Computed values

- Rh-Cu-Zn compound RhCu2Zn5 (C2/m, monoclinic), neutral Zn vacancy (VZn) (next to 4 Cu, 2 Rh and 6 Zn), 32-atom cell, from the pure elements: PET-OMAD-S (machine-learned potential) formation energy 1.21 eV